Measurements on LaPO4 (P21/c) find a static permittivity of 11.1 (ceramic, at microwave frequency). LaPO4 (P6222, no. 180) was studied in r2SCAN, where its static k value equals 8.4.